Calculated properties

180-degree domain wall lying in (010) in ferroelectric Pca21 HfO2, keeping the tetragonal pattern, polar layers in register, biaxial ε = +1% transverse to the polar axis | HSE06 on r2SCAN+rVV10 geometries (remark: not checked against measurements) | areal energy density of the domain wall 315.1 mJ/m² | rigid-wall hopping barrier for one step, O staying in its cation tetrahedron 93.2 mJ/m²